Simulation summary

According to r²SCAN+rVV10, bis(ethylcyclopentadienyl)ruthenium adsorbed on a full inhibitor layer of dichlorodimethylsilane (bound by SiMe2Cl2 → SiC2H6Cl* + Cl*; 1.7 per nm²) on clean TiN(100) (1.78 nm² surface unit cell) has a shortest distance from the molecule's C to the surface's Ti of 3.43 Å, a height of the precursor's Ru above the undisturbed layer's top heavy atom of 2.2 Å and a net Bader charge of the adsorbed molecule of -0.02 e.